DFT-r2SCAN run on Ni2RuSe6 (P2_1/c) finished: max. atomic moment = 1.17 μB, saturation magnetization = 0.00 T, energy of the lowest non-ferromagnetic order relative to the ferromagnetic state = -108 meV per magnetic atom
DFT-r2SCAN run on BGe2Ir3Mn3 (P-62m), species: O2 finished: energy liberated on incorporation of O2 = 7.96 eV per molecule, first-step O2 uptake by mass = 2.7 %